Simulation summary

Calculations on NiPbLiF6 (P-31c, No. 163) with PBE+U yield a total magnetic moment per atom of 0.1 μ_B/atom.
Calculations on WVO5 (Pnma, No. 62) with PBE+U yield a total magnetic moment per atom of 0.1 μ_B/atom.
With r2SCAN+rVV10, we obtain for YGdSi4 (I-4m2, No. 119) a total magnetic moment per atom of 1.2 μ_B/atom.
Calculations on Fe3Mn2 (Fmmm, No. 69) ([010] axis strained uniaxially by -2.4%) with DFT-PBEsol yield a total magnetic moment per atom of 1.6 μ_B/atom.
With MS2, we obtain for L12 Ni3Ge (Pm-3m, No. 221) (keeping the Ni3Mn lattice) a total magnetic moment per atom of 0.1 μ_B/atom.
Calculations on Al8Ga4Eu (I4/mmm, No. 139) with PBE+U yield a total magnetic moment per atom of 0.6 μ_B/atom.
Calculations on Cu5Ag2Mn3 (P4/mmm, No. 123) (biaxial ε∥ = -0.8%, (001) plane) with DFT-PBEsol yield a total magnetic moment per atom of 1.1 μ_B/atom.
Calculations on PdCo2Fe2 (I4mm, No. 107) with DFT (LDA) yield a total magnetic moment per atom of 1.7 μ_B/atom.